crystal & space group & theory & formation energy [eV per atom] & experiment \\
\hline
beta-niobium hemicarbide & - & r²SCAN & -0.57 & Nb2C (phase not stated): formation enthalpy -194.97 kJ/mol (298 K) \\
CuPt-ordered Ga2AsP & R3m & r2SCAN+rVV10 & -0.47 & - \\
CaN4 & P4/mbm & r²SCAN & -0.34 & - \\
Sb$_2$Te$_3$ (diantimony tritelluride) & C2/m & rev-vdW-DF2 & -0.07 & Sb2Te3 (rhombohedral, R-3m): formation enthalpy -56.5 kJ/mol (298 K) \\
V6NiZn & Pm-3 & r²SCAN & -0.08 & - \\
AlGe$_2$S$_4$ & Fd$\bar{3}$m & r2SCAN+rVV10 & -0.47 & - \\
scandium nitride (Sc$_8$N$_7$) & P$\bar{3}$m1 & r²SCAN & -2.03 & - \\
manganese iron hydride (Mn$_5$Fe$_2$H$_{13}$) & R3m & r²SCAN & -0.05 & - \\